DFT results

We ran r2SCAN+rVV10 on Ca(SCN)2 [P21/c] and found that its computed band gap is 3.75 eV.
When alpha-Ga2O3 [R-3c] is calculated with HSE06, the computed band gap is 4.63 eV. In the lab, it shows a band gap of 5.1 eV (α, corundum).
When trigonal Be1 Li1 P1 Si2 [P3m1, trigonal] is calculated with r²SCAN, the computed band gap is 0.98 eV.
We ran r²SCAN on Zr2NCl2 [P-3m1] and found that its computed band gap is 0.00 eV.
When tetragonal Pa1 Si1 Te1 [I4/mmm, tetragonal] is calculated with r2SCAN+rVV10, the computed band gap is 0.00 eV.
When BiBO3 [P21/c] is calculated with HSE06, the computed band gap is 4.29 eV.
We ran HSE06 on orthorhombic Cs1 O2 Sc1 [Pna21, orthorhombic] and found that its computed band gap is 5.30 eV.
When monoclinic As5 Li11 Si6 Te22 [C2, monoclinic] is calculated with HSE06, the computed band gap is 1.08 eV.
When rhombohedral Ac1 O6 Ra2 Ta1 [R-3, rhombohedral] is calculated with HSE06, the computed band gap is 5.14 eV.
When monoclinic Al4 Ga2 O9 [C2/c, monoclinic] is calculated with HSE06, the computed band gap is 6.27 eV.
When LaB2N3 [P63/mcm] is calculated with HSE06, the computed band gap is 2.50 eV.
We ran r²SCAN on trigonal N3 Ti1 Zr2 [P-3m1, trigonal] and found that its computed band gap is 0.00 eV.